Formula  Space group  Case  Theory  Nearest-neighbor Si-Te distance (charge state +4) [Å]
rhombohedral antimony tritelluride  R-3m  Si interstitial (Si_i)  HSE06 hybrid DFT  2.49